Calculated properties

Task: estimate the r²SCAN+DMFT at 600 K with a fixed double counting result for C₂TaTi [No. 166].
Answer: DMFT magnetic-ion character of the band-edge states (lesser of the two edge values, 0 if there is no gap or a broad band defines it) 0.00 %

Q: What does PBEsol+DMFT at 600 K with a fixed double counting give for TiNb3Te6 [P6322] (double counting: fixed, kelvin: 600)?
A: The DMFT magnetic-ion character of the band-edge states (lesser of the two edge values, 0 if there is no gap or a broad band defines it) is 0.00 %.

Task: estimate the r²SCAN+DMFT at 600 K result for O₅Ti₃V [No. 8] (double counting: following, bands: r2scan, kelvin: 600).
Answer: DMFT magnetic-ion character of the band-edge states (lesser of the two edge values, 0 if there is no gap or a broad band defines it) 0.00 %

Task: estimate the r²SCAN+DMFT at 600 K with a fixed double counting result for Ti4Ta3Mn [Im-3m] (double counting: fixed, bands: r2scan, kelvin: 600).
Answer: DMFT magnetic-ion character of the band-edge states (lesser of the two edge values, 0 if there is no gap or a broad band defines it) 0.00 %

Task: estimate the PBEsol+DMFT at 600 K with a fixed double counting result for Ga₃NbV₄ [No. 229] (double counting: fixed, bands: pbesol, kelvin: 600).
Answer: DMFT magnetic-ion character of the band-edge states (lesser of the two edge values, 0 if there is no gap or a broad band defines it) 0.00 %

Task: estimate the PBEsol+DMFT at 600 K with a fixed double counting result for CrGa₅Ti₂ [No. 123] (double counting: fixed, bands: pbesol, kelvin: 600).
Answer: DMFT magnetic-ion character of the band-edge states (lesser of the two edge values, 0 if there is no gap or a broad band defines it) 0.00 %

Q: What does r²SCAN+DMFT at 600 K give for HfVO3 [Pnma] (double counting: following, bands: r2scan, kelvin: 600)?
A: The DMFT magnetic-ion character of the band-edge states (lesser of the two edge values, 0 if there is no gap or a broad band defines it) is 36 %.

Task: estimate the PBEsol+DMFT at 600 K with a fixed double counting result for Al₂Ge₂MnMo [No. 5] (double counting: fixed, bands: pbesol, kelvin: 600).
Answer: DMFT magnetic-ion character of the band-edge states (lesser of the two edge values, 0 if there is no gap or a broad band defines it) 0.00 %